Calculated properties

| Crystal | Method | Remark | Activation energy relative to the separately adsorbed reactants [eV] |
|---|---|---|---|
| the reaction CH2NCH* + O* → CH2NC* + OH* on Cu(111) | optB88-vdW//rev-vdW-DF2 | the same calculation in rev-vdW-DF2 missed its lab check | 0.63 |
| the reaction Rh(CH3)(PF3)2* + H* → Rh(PF3)2* + CH4* on Rh(111) | RPBE//rev-vdW-DF2 | - | 0.58 |